Computed values

r2SCAN meta-GGA predicts that melt-quenched amorphous W70B18Nb12 (remark: a learned potential made the glass) has a constant-volume specific heat (harmonic approximation, 500 K) of 0.168 J g⁻¹ K⁻¹ and a constant-volume specific heat (harmonic approximation, 600 K) of 0.170 J g⁻¹ K⁻¹.
r2SCAN+rVV10 gives glassy Si0.43C0.09N0.27H0.21 (2.401 g/cc) (remark: a learned potential made the glass) a constant-volume specific heat (harmonic approximation, 500 K) of 1.07 J g⁻¹ K⁻¹ and a constant-volume specific heat (harmonic approximation, 600 K) of 1.15 J g⁻¹ K⁻¹.
r2SCAN+rVV10 predicts that glassy Sb53Te26Se21 (remark: a learned potential made the glass) has a constant-volume specific heat (harmonic approximation, 500 K) of 0.216 J g⁻¹ K⁻¹ and a constant-volume specific heat (harmonic approximation, 600 K) of 0.217 J g⁻¹ K⁻¹.
r2SCAN+rVV10 gives glassy Ta2O5-Bi2O3-Al2O3-WO3 (19.8 mol% Bi2O3, 11.3 mol% WO3 and 5.7 mol% Al2O3, balance Ta2O5) (remark: a learned potential made the glass) a constant-volume specific heat (harmonic approximation, 500 K) of 0.336 J g⁻¹ K⁻¹ and a constant-volume specific heat (harmonic approximation, 600 K) of 0.348 J g⁻¹ K⁻¹.
r2SCAN+rVV10 predicts that glassy Al2O3-B2O3-SiO2 (17 mol% B2O3 and 11.3 mol% SiO2, balance Al2O3) (remark: a learned potential made the glass) has a constant-volume specific heat (harmonic approximation, 500 K) of 1.04 J g⁻¹ K⁻¹ and a constant-volume specific heat (harmonic approximation, 600 K) of 1.11 J g⁻¹ K⁻¹.
r2SCAN+rVV10 predicts that glassy S50Te26Ge24 (remark: a learned potential made the glass) has a constant-volume specific heat (harmonic approximation, 100 K) of 0.220 J g⁻¹ K⁻¹, a constant-volume specific heat (harmonic approximation, 150 K) of 0.274 J g⁻¹ K⁻¹, a constant-volume specific heat (harmonic approximation, 200 K) of 0.307 J g⁻¹ K⁻¹, a constant-volume specific heat (harmonic approximation, 250 K) of 0.327 J g⁻¹ K⁻¹, a constant-volume specific heat (harmonic approximation, 300 K) of 0.339 J g⁻¹ K⁻¹ and a constant-volume specific heat (harmonic approximation, 400 K) of 0.354 J g⁻¹ K⁻¹.
r2SCAN+rVV10 gives amorphous Hf85Si15 oxynitride with 50% N (remark: a learned potential made the glass) a constant-volume specific heat (harmonic approximation, 500 K) of 0.315 J g⁻¹ K⁻¹ and a constant-volume specific heat (harmonic approximation, 600 K) of 0.327 J g⁻¹ K⁻¹.
r2SCAN+rVV10 gives glassy TiO2-BaO (49 mol% BaO, balance TiO2) (remark: a learned potential made the glass) a constant-volume specific heat (harmonic approximation, 100 K) of 0.212 J g⁻¹ K⁻¹, a constant-volume specific heat (harmonic approximation, 150 K) of 0.291 J g⁻¹ K⁻¹, a constant-volume specific heat (harmonic approximation, 200 K) of 0.350 J g⁻¹ K⁻¹, a constant-volume specific heat (harmonic approximation, 250 K) of 0.393 J g⁻¹ K⁻¹, a constant-volume specific heat (harmonic approximation, 300 K) of 0.424 J g⁻¹ K⁻¹ and a constant-volume specific heat (harmonic approximation, 400 K) of 0.465 J g⁻¹ K⁻¹.
r2SCAN+rVV10 gives amorphous As30Ge24Te46 (remark: a learned potential made the glass) a constant-volume specific heat (harmonic approximation, 100 K) of 0.189 J g⁻¹ K⁻¹, a constant-volume specific heat (harmonic approximation, 150 K) of 0.219 J g⁻¹ K⁻¹, a constant-volume specific heat (harmonic approximation, 200 K) of 0.232 J g⁻¹ K⁻¹, a constant-volume specific heat (harmonic approximation, 250 K) of 0.239 J g⁻¹ K⁻¹, a constant-volume specific heat (harmonic approximation, 300 K) of 0.243 J g⁻¹ K⁻¹ and a constant-volume specific heat (harmonic approximation, 400 K) of 0.247 J g⁻¹ K⁻¹.
r2SCAN+rVV10 gives glassy Nb2O5/Al2O3-doped TiO2 (10.7 mol% Nb2O5 and 8.3 mol% Al2O3) (remark: a learned potential made the glass) a constant-volume specific heat (harmonic approximation, 500 K) of 0.770 J g⁻¹ K⁻¹ and a constant-volume specific heat (harmonic approximation, 600 K) of 0.800 J g⁻¹ K⁻¹.
r2SCAN meta-GGA predicts that melt-quenched amorphous Ta0.5Cu0.5 (remark: a learned potential made the glass; some cells are partly ordered) has a constant-volume specific heat (harmonic approximation, 500 K) of 0.201 J g⁻¹ K⁻¹ and a constant-volume specific heat (harmonic approximation, 600 K) of 0.202 J g⁻¹ K⁻¹.
r2SCAN+rVV10 gives glassy MgO-doped TiO2 (12 mol% MgO) (remark: a learned potential made the glass) a constant-volume specific heat (harmonic approximation, 500 K) of 0.839 J g⁻¹ K⁻¹ and a constant-volume specific heat (harmonic approximation, 600 K) of 0.871 J g⁻¹ K⁻¹.
r2SCAN+rVV10 gives glassy Si0.465N0.535 (2.68 g/cc) (remark: a learned potential made the glass) a constant-volume specific heat (harmonic approximation, 100 K) of 0.171 J g⁻¹ K⁻¹, a constant-volume specific heat (harmonic approximation, 150 K) of 0.329 J g⁻¹ K⁻¹, a constant-volume specific heat (harmonic approximation, 200 K) of 0.477 J g⁻¹ K⁻¹, a constant-volume specific heat (harmonic approximation, 250 K) of 0.605 J g⁻¹ K⁻¹, a constant-volume specific heat (harmonic approximation, 300 K) of 0.711 J g⁻¹ K⁻¹ and a constant-volume specific heat (harmonic approximation, 400 K) of 0.865 J g⁻¹ K⁻¹.
r2SCAN meta-GGA gives melt-quenched amorphous Mo79Ge21 (remark: a learned potential made the glass; some cells are partly ordered) a constant-volume specific heat (harmonic approximation, 500 K) of 0.268 J g⁻¹ K⁻¹ and a constant-volume specific heat (harmonic approximation, 600 K) of 0.270 J g⁻¹ K⁻¹.
r2SCAN meta-GGA gives melt-quenched amorphous Ta38Ti37Ni25 (remark: a learned potential made the glass) a constant-volume specific heat (harmonic approximation, 100 K) of 0.160 J g⁻¹ K⁻¹, a constant-volume specific heat (harmonic approximation, 150 K) of 0.199 J g⁻¹ K⁻¹, a constant-volume specific heat (harmonic approximation, 200 K) of 0.217 J g⁻¹ K⁻¹, a constant-volume specific heat (harmonic approximation, 250 K) of 0.227 J g⁻¹ K⁻¹, a constant-volume specific heat (harmonic approximation, 300 K) of 0.233 J g⁻¹ K⁻¹ and a constant-volume specific heat (harmonic approximation, 400 K) of 0.239 J g⁻¹ K⁻¹.
r2SCAN+rVV10 gives glassy Ta2O5-TiO2-GeO2 (26.4 mol% TiO2 and 18.6 mol% GeO2, balance Ta2O5) (remark: a learned potential made the glass) a constant-volume specific heat (harmonic approximation, 500 K) of 0.400 J g⁻¹ K⁻¹ and a constant-volume specific heat (harmonic approximation, 600 K) of 0.415 J g⁻¹ K⁻¹.
r2SCAN meta-GGA gives amorphous Fe81P19 (remark: a learned potential made the glass) a constant-volume specific heat (harmonic approximation, 100 K) of 0.250 J g⁻¹ K⁻¹, a constant-volume specific heat (harmonic approximation, 150 K) of 0.344 J g⁻¹ K⁻¹, a constant-volume specific heat (harmonic approximation, 200 K) of 0.396 J g⁻¹ K⁻¹, a constant-volume specific heat (harmonic approximation, 250 K) of 0.425 J g⁻¹ K⁻¹, a constant-volume specific heat (harmonic approximation, 300 K) of 0.442 J g⁻¹ K⁻¹ and a constant-volume specific heat (harmonic approximation, 400 K) of 0.461 J g⁻¹ K⁻¹.
r2SCAN+rVV10 gives glassy In0.57Ga0.33Sn0.1O1.55 (remark: a learned potential made the glass) a constant-volume specific heat (harmonic approximation, 100 K) of 0.173 J g⁻¹ K⁻¹, a constant-volume specific heat (harmonic approximation, 150 K) of 0.253 J g⁻¹ K⁻¹, a constant-volume specific heat (harmonic approximation, 200 K) of 0.314 J g⁻¹ K⁻¹, a constant-volume specific heat (harmonic approximation, 250 K) of 0.360 J g⁻¹ K⁻¹, a constant-volume specific heat (harmonic approximation, 300 K) of 0.393 J g⁻¹ K⁻¹ and a constant-volume specific heat (harmonic approximation, 400 K) of 0.434 J g⁻¹ K⁻¹.
r2SCAN+rVV10 predicts that glassy Si0.79Al0.21O0.42N0.98 (remark: a learned potential made the glass) has a constant-volume specific heat (harmonic approximation, 100 K) of 0.183 J g⁻¹ K⁻¹, a constant-volume specific heat (harmonic approximation, 150 K) of 0.338 J g⁻¹ K⁻¹, a constant-volume specific heat (harmonic approximation, 200 K) of 0.481 J g⁻¹ K⁻¹, a constant-volume specific heat (harmonic approximation, 250 K) of 0.604 J g⁻¹ K⁻¹, a constant-volume specific heat (harmonic approximation, 300 K) of 0.708 J g⁻¹ K⁻¹ and a constant-volume specific heat (harmonic approximation, 400 K) of 0.864 J g⁻¹ K⁻¹.
r2SCAN+rVV10 gives glassy Si46Te31S23 (remark: a learned potential made the glass) a constant-volume specific heat (harmonic approximation, 500 K) of 0.394 J g⁻¹ K⁻¹ and a constant-volume specific heat (harmonic approximation, 600 K) of 0.401 J g⁻¹ K⁻¹.
r2SCAN+rVV10 predicts that amorphous Si82H18 at 2.229 g/cm³ (remark: a learned potential made the glass) has a constant-volume specific heat (harmonic approximation, 500 K) of 0.916 J g⁻¹ K⁻¹ and a constant-volume specific heat (harmonic approximation, 600 K) of 0.949 J g⁻¹ K⁻¹.
r2SCAN+rVV10 predicts that glassy Sn0.53In0.35Zn0.12O1.705 (remark: a learned potential made the glass) has a constant-volume specific heat (harmonic approximation, 500 K) of 0.439 J g⁻¹ K⁻¹ and a constant-volume specific heat (harmonic approximation, 600 K) of 0.453 J g⁻¹ K⁻¹.
r2SCAN+rVV10 predicts that glassy GeO2/Ga2O3-doped SnO2 (16.1 mol% GeO2 and 7.5 mol% Ga2O3) (remark: a learned potential made the glass) has a constant-volume specific heat (harmonic approximation, 100 K) of 0.165 J g⁻¹ K⁻¹, a constant-volume specific heat (harmonic approximation, 150 K) of 0.248 J g⁻¹ K⁻¹, a constant-volume specific heat (harmonic approximation, 200 K) of 0.313 J g⁻¹ K⁻¹, a constant-volume specific heat (harmonic approximation, 250 K) of 0.362 J g⁻¹ K⁻¹, a constant-volume specific heat (harmonic approximation, 300 K) of 0.399 J g⁻¹ K⁻¹ and a constant-volume specific heat (harmonic approximation, 400 K) of 0.448 J g⁻¹ K⁻¹.
r2SCAN meta-GGA gives melt-quenched amorphous Mo72Ti16Nb12 (remark: a learned potential made the glass; some cells are partly ordered) a constant-volume specific heat (harmonic approximation, 100 K) of 0.181 J g⁻¹ K⁻¹, a constant-volume specific heat (harmonic approximation, 150 K) of 0.228 J g⁻¹ K⁻¹, a constant-volume specific heat (harmonic approximation, 200 K) of 0.250 J g⁻¹ K⁻¹, a constant-volume specific heat (harmonic approximation, 250 K) of 0.261 J g⁻¹ K⁻¹, a constant-volume specific heat (harmonic approximation, 300 K) of 0.268 J g⁻¹ K⁻¹ and a constant-volume specific heat (harmonic approximation, 400 K) of 0.275 J g⁻¹ K⁻¹.
r2SCAN+rVV10 gives amorphous As13Ge10Te77 (remark: a learned potential made the glass) a constant-volume specific heat (harmonic approximation, 500 K) of 0.214 J g⁻¹ K⁻¹ and a constant-volume specific heat (harmonic approximation, 600 K) of 0.215 J g⁻¹ K⁻¹.
r2SCAN+rVV10 predicts that glassy HfO2-MgO-Al2O3 (19.7 mol% MgO and 9.3 mol% Al2O3, balance HfO2) (remark: a learned potential made the glass) has a constant-volume specific heat (harmonic approximation, 500 K) of 0.394 J g⁻¹ K⁻¹ and a constant-volume specific heat (harmonic approximation, 600 K) of 0.408 J g⁻¹ K⁻¹.
r2SCAN+rVV10 predicts that glassy Y2O3-ZrO2-HfO2 (27.4 mol% Y2O3 and 17.8 mol% HfO2, balance ZrO2) (remark: a learned potential made the glass) has a constant-volume specific heat (harmonic approximation, 100 K) of 0.168 J g⁻¹ K⁻¹, a constant-volume specific heat (harmonic approximation, 150 K) of 0.259 J g⁻¹ K⁻¹, a constant-volume specific heat (harmonic approximation, 200 K) of 0.329 J g⁻¹ K⁻¹, a constant-volume specific heat (harmonic approximation, 250 K) of 0.378 J g⁻¹ K⁻¹, a constant-volume specific heat (harmonic approximation, 300 K) of 0.413 J g⁻¹ K⁻¹ and a constant-volume specific heat (harmonic approximation, 400 K) of 0.456 J g⁻¹ K⁻¹.
r2SCAN+rVV10 gives amorphous Sn52Zn35W13 oxide (remark: a learned potential made the glass) a constant-volume specific heat (harmonic approximation, 100 K) of 0.170 J g⁻¹ K⁻¹, a constant-volume specific heat (harmonic approximation, 150 K) of 0.248 J g⁻¹ K⁻¹, a constant-volume specific heat (harmonic approximation, 200 K) of 0.308 J g⁻¹ K⁻¹, a constant-volume specific heat (harmonic approximation, 250 K) of 0.352 J g⁻¹ K⁻¹, a constant-volume specific heat (harmonic approximation, 300 K) of 0.385 J g⁻¹ K⁻¹ and a constant-volume specific heat (harmonic approximation, 400 K) of 0.427 J g⁻¹ K⁻¹.
r2SCAN+rVV10 gives glassy S50As33Ag17 (remark: a learned potential made the glass) a constant-volume specific heat (harmonic approximation, 500 K) of 0.410 J g⁻¹ K⁻¹ and a constant-volume specific heat (harmonic approximation, 600 K) of 0.413 J g⁻¹ K⁻¹.
r2SCAN+rVV10 predicts that glassy Sc2O3-Ta2O5 (50 mol% Ta2O5, balance Sc2O3) (remark: a learned potential made the glass) has a constant-volume specific heat (harmonic approximation, 100 K) of 0.149 J g⁻¹ K⁻¹, a constant-volume specific heat (harmonic approximation, 150 K) of 0.233 J g⁻¹ K⁻¹, a constant-volume specific heat (harmonic approximation, 200 K) of 0.298 J g⁻¹ K⁻¹, a constant-volume specific heat (harmonic approximation, 250 K) of 0.347 J g⁻¹ K⁻¹, a constant-volume specific heat (harmonic approximation, 300 K) of 0.383 J g⁻¹ K⁻¹ and a constant-volume specific heat (harmonic approximation, 400 K) of 0.430 J g⁻¹ K⁻¹.
r2SCAN+rVV10 gives glassy Se47Te39P14 (remark: a learned potential made the glass) a constant-volume specific heat (harmonic approximation, 500 K) of 0.268 J g⁻¹ K⁻¹ and a constant-volume specific heat (harmonic approximation, 600 K) of 0.270 J g⁻¹ K⁻¹.
r2SCAN+rVV10 predicts that glassy Si64C17N11O8 (2.235 g/cc) (remark: a learned potential made the glass) has a constant-volume specific heat (harmonic approximation, 100 K) of 0.246 J g⁻¹ K⁻¹, a constant-volume specific heat (harmonic approximation, 150 K) of 0.417 J g⁻¹ K⁻¹, a constant-volume specific heat (harmonic approximation, 200 K) of 0.557 J g⁻¹ K⁻¹, a constant-volume specific heat (harmonic approximation, 250 K) of 0.665 J g⁻¹ K⁻¹, a constant-volume specific heat (harmonic approximation, 300 K) of 0.749 J g⁻¹ K⁻¹ and a constant-volume specific heat (harmonic approximation, 400 K) of 0.862 J g⁻¹ K⁻¹.